B4NP2As(010) (Cm), 4.6 Å film
functional: DFT-HSE06
remark: doubtful: it includes the strain energy of another functional's geometry
E_surf: 1.07 J/m²

PbSn5Te6 (C2/m)
functional: DFT (LDA)
remark: doubtful: the gap is so narrow that the bands may be crossed or inverted
calculated band-gap energy: 0.05 eV

MgHgBeS3(11-20) (P3m1), 7.7 Å film
functional: WC
conduction band minimum below the vacuum level: 3.95 eV

Cd3S2Se(10-10) (P63mc), 10.9 Å film
functional: DFT-HSE06
average distance from each atom to its closest neighbor: 2.523 Å
vertical distance between the film's topmost and bottommost nuclei: 9.278 Å
minimum atomic pair distance r_min: 2.416 Å

Y4AgIn (P4/mmm), Pd substituting for Ag, 1 in 4
functional: DFT-PBEsol
substitution energy: -0.90 eV

MoNi7 (P-6m2), neutral Ni vacancy defect (site 1 of 3), 24-atom cell, Mo-rich
functional: vdW-DF3-opt2
remark: doubtful: it includes the strain energy of another functional's geometry
defect formation energy: 1.41 eV

Hf3MoC4 (P-1), substitutional B impurity at the C site (next to 5 Hf and 1 Mo), 1 in 16
functional: DFT-r2SCAN
substitution energy: 0.78 eV

TiIrCoAl(110) (P4mm), 4.3 Å film
functional: HSE03
remark: doubtful: it includes the strain energy of another functional's geometry
E_surf: 1.99 J/m²

AuBi, (10-10) slab, about 12 Å thick, with Sn for the outermost Bi
functional: DFT-r2SCAN
remark: doubtful
work function Φ: 4.39 eV

MnAu2Zn(110) (Fm-3m), 6.6 Å film
functional: DFT-PBEsol
work function Φ: 4.68 eV

NbIr4Al5(101) (P4/mmm), 8.7 Å film
functional: r²SCAN+SOC
density of states within about 0.2 eV of the Fermi energy: 0.392 states/eV per atom

Bi3GaO6(001) (P21/c), 12.2 Å film
functional: HISS+SOC
remark: doubtful: the cells may differ in a second way, such as a distortion that only some of them made, so their differences needn't come from the stated change
conduction band minimum below the vacuum level: 2.60 eV

monoclinic LaTaO4 (P21/c), Ba substituting for La, 1 in 4
functional: DFT-HSE06
remark: doubtful: it includes the strain energy of another functional's geometry
substitution energy: 4.65 eV

Nb3TaCo4Si4 (Pmm2)
functional: DFT-PBEsol
density of states within about 0.4 eV of the Fermi energy: 0.869 states/eV per atom
spin polarization ratio near the Fermi energy: -6.52 %
max. atomic spin moment ms: 0.489 μB

ordered Zr0.5Ti1.5B (Cm)
functional: rSCAN
remark: doubtful: it includes the strain energy of another functional's geometry
energy relative to the composition-weighted average of Zr2B and Ti2B in their C2/m forms: 43.24 meV/atom

Pb3SeTe2 (C2/c), (010) surface, 13.4 Å film
functional: mBEEF
conduction band minimum below the vacuum level: 3.86 eV